Computed values

| crystal | space group | case | functional | result |
|---|---|---|---|---|
| cubic boron nitride (BN) | F-43m | (1 1 0) facet, 3.8 Å film | PET-OMAD-S (machine-learned potential) | surface energy per unit area 3.25 J/m^2 |
| orthorhombic AlGaInP3(0 1 0) | Imm2 | 5.9 Å film | PBE+D3(BJ) | E_vac − E_VBM 5.32 eV |